First-principles data

1. In4AlAs5 (R3m), Cd substituting for In (site 2 of 4), 25% Cd: DFT (PBE) a 4.268 Å, c lattice constant 53.57 Å, average distance from the dopant site to its 4 nearest neighbors 2.673 Å, change in cell volume per atom -0.649 %
2. Cd2STe (Pmn21): DFT (r2SCAN) G_H 15.62 GPa, VRH Young's modulus 42.33 GPa, ν_VRH 0.355, longitudinal wave velocity of the polycrystalline aggregate 3.613 km s⁻¹, transverse wave speed c_T in a polycrystalline solid 1.711 km s⁻¹, θ_D from the mean sound velocity 184.6 K